Calculated properties

1. the aqueous cleavage of the Si-O bond of SiF3-OSi(OH)3 (a cluster model of SiO2) by F⁻ with NH4⁺, 3 further explicit waters, etchant at 1 mol/L, its parts already together, associative path: LC-ωPBE-D3(BJ)/SMD//B3LYP-D4 (remark: this method missed its lab check) Gibbs energy of the reactant complex relative to the separated reactants (25 °C) 11.3 kJ/mol, Gibbs energy of the first transition state relative to the separated reactants (Si-F forms, 25 °C) 16.2 kJ/mol, Gibbs energy of the first intermediate relative to the separated reactants (adduct, 25 °C) -34.5 kJ/mol, Gibbs energy of the second transition state relative to the separated reactants (Si-O forms, 25 °C) -10.9 kJ/mol, Gibbs energy of the second intermediate relative to the separated reactants (adduct, 25 °C) -28.3 kJ/mol, Gibbs energy of the third intermediate relative to the separated reactants (adduct, 25 °C) 1.9 kJ/mol